Simulation summary

tetragonal Cs2PdCl2F3 in P4/mmm by r²SCAN => enthalpy of formation -2.03 eV/atom